Task: estimate the PBE result for rhombohedral Mg₆ZnSe₇ [R3̄m, no. 166].
Answer: hole eff. mass (directional harmonic avg.) 0.618 m₀

Task: estimate the revTPSS result for cubic BiSn [Fm3̄m, no. 225] (uniaxial strain ε = +2% along [110]) (remark: doubtful: the k-mesh, or the interpolation on it, may be too coarse).
Answer: DOS within ~0.2 eV of E_F 0.637 states/eV per atom and mean Fermi velocity ⟨v_F⟩ 12.46 10⁵ m/s

Task: estimate the PBE result for LaOs3Pb2 [P6/mmm] (at 3 GPa).
Answer: DOS within ~0.2 eV of E_F 1.322 states/eV per atom

Task: estimate the LDA result for rhombohedral ReSSe [R3m, no. 160] (lattice parameters set to WSSe values).
Answer: DOS within ~0.2 eV of E_F 0.917 states/eV per atom and mean Fermi velocity ⟨v_F⟩ 2.571 10⁵ m/s